DFT results

formula; case; method; remark; Ga-69 isotropic HFCC [MHz]; smallest-magnitude principal value of the ⁶⁹Ga hyperfine tensor [MHz]; ⁶⁹Ga HFC tensor principal value of intermediate magnitude [MHz]; largest-magnitude ⁶⁹Ga A-tensor principal component [MHz]
melt-quenched amorphous InGaZnO4 (quench rate 270 K/ps); "Ga atom (neighbours O at 1.82, 1.83, 1.83 and 1.90 Å; nearest metal Zn at 2.97 Å; 4.44 Å from the defect) at an O vacancy (charge +1; the missing O was bonded to 1 In and 3 Zn; nearest metals In at 1.6 Å, Zn at 1.9 Å, Zn at 2.3 Å, Zn at 2.4 Å and Ga at 3.6 Å)"; LAK on r2SCAN geometries; "not checked against measurements; a learned potential made the glass; the isotropic part lacks core polarization; this form is never the stable one in HSE06"; 64.6; 59.6; 59.8; 74.5
amorphous Ga2O3; "Ga atom (neighbours O at 1.82, 1.85, 1.90, 1.92 and 2.25 Å; nearest metal Ga at 2.82 Å; 4.59 Å from the defect) at an O vacancy (charge +1; the missing O was bonded to 3 Ga; nearest metals Ga at 1.9 Å, Ga at 2.2 Å, Ga at 2.6 Å, Ga at 2.7 Å and Ga at 2.9 Å)"; HSE06 on r2SCAN geometries; "not checked against measurements; a learned potential made the glass; this method's Ga and In couplings were 30 to 70% too small in two measured radicals; the isotropic part lacks core polarization; this form is never the stable one in HSE06"; 119; 114; 114; 127